Calculated properties

compound & symmetry & case & method & theoretical E$_{g}$ [eV] & experiment \\
\hline
BaBr$_{2}$O$_{2}$PbZn & Cm & - & revM06 & 5.65 & - \\
Ga$_{5}$InSb$_{6}$ & P3m1 & -3% biaxial strain in the (10-10) plane, other dimensions held & HSE & 0.27 & - \\
Co4Hf3Ga & Im-3m & - & HSE12 & 0.00 & - \\
Se & P21 & - & HISS & 1.31 & Se (hexagonal tellurium structure): band gap 1.8 eV (298 K) \\
AlPd$_{2}$ScSr & I-4m2 & - & LAK & 0.00 & - \\
Zn4Si3GeN8 & P1 & - & HSE12s & 4.82 & - \\
ClInS$_{2}$Sr & C2/m & on the lattice of SrBiS2Cl & DD-r2SCANH & 3.01 & - \\
infinite-layer CaCuO$_{2}$ & - & +3% biaxial strain in the (100) plane & HSE & 0.00 & unstrained CaCuO2 (P4/mmm): band gap 1.5 eV \\
BeAg2TiS4 & I-42m & - & r2SCAN+D3(BJ) & 1.15 & - \\
Rb2Mg3SiAs4 & C222 & - & HSE & 1.69 & - \\
GaO$_{6}$Sc$_{3}$ & R-3 & - & DFT-LDA & 4.30 & - \\
ScAgTe2 & P-3m1 & - & evGW@r2SCAN & 1.35 & - \\
PtSrZn$_{2}$ & R-3m & - & BEEF-vdW & 0.00 & - \\
F$_{3}$NO$_{4}$Sn$_{3}$ & R3 & - & WC & 1.46 & - \\
CuC$_{2}$N$_{3}$ (copper(I) dicyanamide) & Cmcm & +2% biaxial strain in the (010) plane & HISS & 4.37 & - \\
Cd4S3Te & Cm & - & r²SCAN & 0.85 & - \\
MgS$_{2}$ & Pa-3 & - & HSE & 3.67 & - \\
As$_{3}$BiHg$_{2}$Sn$_{2}$ & C2 & - & GGA-PBEsol & 0.00 & - \\
MoN$_{3}$Ta$_{2}$ & R32 & +2% uniaxial strain along [0001] & HSE & 0.00 & - \\
Ga$_{2}$Se$_{3}$ (gallium(III) selenide) & I4$_{1}$md & +2.4% biaxial strain in the (001) plane & SOGGA & 1.76 & unstrained Ga2Se3 (β, Cc): band gap 1.96 eV (300 K, indirect, electroabsorption) \\
Al$_{2}$Co$_{5}$In & I4/mmm & - & r²SCAN & 0.00 & - \\
HgMg$_{3}$S$_{2}$Te$_{2}$ & P3m1 & - & r2SCAN+SOC & 0.76 & - \\
BF$_{5}$LiNa & C2/c & - & GW (G0W0@r2SCAN) & 12.02 & - \\
CdMoTi$_{2}$ & P4/mmm & on the lattice of MgTi2Mo & GGA-PBEsol & 0.00 & - \\